Calculated properties

| formula | space group | method | remark | result |
|---|---|---|---|---|
| MoCrNiRu intermetallic | #47 | r2SCAN meta-GGA | metallic, and in good metals electrons carry most of the heat | bulk over shear modulus 1.96; longitudinal sound speed 6.33 km/s; transverse sound speed 3.49 km/s; mean sound speed 3.89 km/s; Debye temperature 493 K; minimum lattice thermal conductivity 1.3 W/(m K) |
| CaPd₅Si₃ (calcium palladium silicide) | #62 | r2SCAN meta-GGA | - | resistivity times mean free path along worst axis 36.0 ×10⁻¹⁶ Ω m² |